Computed values

Compound & Symmetry & experiment & Functional & Remark & Bulk over shear modulus & Longitudinal sound speed [km/s] & Transverse sound speed [km/s] & Mean sound speed [km/s] & Debye temperature [K] & Minimum lattice thermal conductivity [W/(m K)] \\
\hline
Mg4Se3S & Pm-3m & - & r2SCAN & - & 1.42 & 5.91 & 3.56 & 3.94 & 434 & 0.99 \\
Ag$_2$Au$_6$In & C2/m & - & r2SCAN & metallic, and in good metals electrons carry most of the heat & 5.59 & 3.20 & 1.22 & 1.38 & 157 & 0.46 \\
Nd$_4$B$_4$O$_{11}$F$_2$ & C2/c & - & r2SCAN & - & 2.07 & 6.40 & 3.47 & 3.87 & 520 & 1.5 \\
MgCu2Ag & Pmmn & - & r2SCAN & metallic, and in good metals electrons carry most of the heat & 3.35 & 4.36 & 2.02 & 2.27 & 277 & 0.79 \\
Na$_3$In$_3$SnS$_8$ & R-3m & - & r2SCAN & - & 1.60 & 4.62 & 2.70 & 2.99 & 316 & 0.70 \\
La$_9$YIn$_2$ & P4/mmm & - & r2SCAN & metallic, and in good metals electrons carry most of the heat & 1.66 & 3.00 & 1.74 & 1.93 & 177 & 0.34 \\
LaCoGeSi$_2$ & I4mm & - & r2SCAN & metallic, and in good metals electrons carry most of the heat & 1.64 & 5.75 & 3.33 & 3.70 & 425 & 1.0 \\
MoFeSn & F-43m & - & r2SCAN & - & 2.95 & 5.51 & 2.66 & 2.99 & 349 & 0.92 \\
YPt$_3$Sn & I4mm & - & r2SCAN & metallic, and in good metals electrons carry most of the heat & 2.71 & 3.70 & 1.84 & 2.07 & 226 & 0.55 \\
Sn$_2$(SO$_4$)$_3$ & P-1 & - & r2SCAN & - & 1.41 & 4.09 & 2.47 & 2.73 & 340 & 0.88 \\
V$_5$CrRu$_2$ & I4/mmm & - & r2SCAN & metallic, and in good metals electrons carry most of the heat & 1.98 & 6.62 & 3.64 & 4.06 & 514 & 1.4 \\
CaAg$_2$TeSe$_4$ & Imma & - & r2SCAN & metallic, and in good metals electrons carry most of the heat & 3.17 & 3.66 & 1.73 & 1.94 & 201 & 0.48 \\
MnTe & F-43m & MnTe (P63/mmc): Debye temperature = 166 K (calorimetric, from heat capacity at 80 to 100 K); MnTe (hexagonal, P63/mmc): longitudinal speed of sound = 3.42 km/s (82 K, in 40 kOe magnetic field), transverse speed of sound = 1.83 km/s (81 K, in 40 kOe magnetic field) & r2SCAN+rVV10 & - & 3.66 & 3.42 & 1.53 & 1.73 & 164 & 0.37 \\
Ni$_3$Pb$_2$S$_2$ & R-3m & - & r2SCAN & metallic, and in good metals electrons carry most of the heat & 2.51 & 3.47 & 1.77 & 1.98 & 226 & 0.57 \\
CaMgSn$_2$ & P4/mmm & - & r2SCAN & metallic, and in good metals electrons carry most of the heat & 2.07 & 3.92 & 2.13 & 2.37 & 241 & 0.53 \\
Ca$_3$Ni$_3$PdO$_8$ & R-3m & - & r2SCAN+U & - & 1.85 & 6.97 & 3.91 & 4.35 & 570 & 1.6 \\